First-principles data

AgCuHgSnTe4 in I-4 | hybrid DFT (HSE06) | computed smallest direct gap: 0.28 eV | computed E_g (with SOC): 0.00 eV
Ge3AsP2 in #12 | hybrid DFT (HSE06) | computed smallest direct gap: 1.24 eV
brownmillerite Sr2In2O5 in #46 | hybrid DFT (HSE06) | computed smallest direct gap: 2.32 eV | computed E_g (with SOC): 2.32 eV
barium thorium oxide (Ba2ThO4) in #61 | hybrid DFT (HSE06) | computed smallest direct gap: 4.78 eV | computed E_g (with SOC): 4.45 eV
scheelite SrWO4 | hybrid DFT (HSE06) | computed smallest direct gap: 6.06 eV
Ag2BeGeS4 in #82 | r²SCANh | computed smallest direct gap: 2.68 eV | ρ_calc: 4.48 g/cm^3 | energy above the convex hull of competing phases: -8 meV/atom
copper cadmium oxide (Cu2CdO4) in #88 | hybrid DFT (HSE06) | computed smallest direct gap: 1.76 eV
TeSe in #152 | hybrid DFT (HSE06) | computed smallest direct gap: 1.09 eV [experiment: Se0.5Te0.5 (alloy, P3121): optical gap 0.75 eV (approximate, nominal composition, optical absorption)]
LaCu7O12 in Im-3 | r²SCAN+U | computed smallest direct gap: 0.78 eV
VSbO4 in #109 | hybrid DFT (HSE06) | computed smallest direct gap: 2.31 eV
In3SbS6 in #11 | hybrid DFT (HSE06) | computed smallest direct gap: 2.31 eV | computed E_g (with SOC): 2.23 eV
MgAl2SnN4 in Pmn21 | hybrid DFT (HSE06) | computed smallest direct gap: 3.61 eV | computed E_g (with SOC): 3.60 eV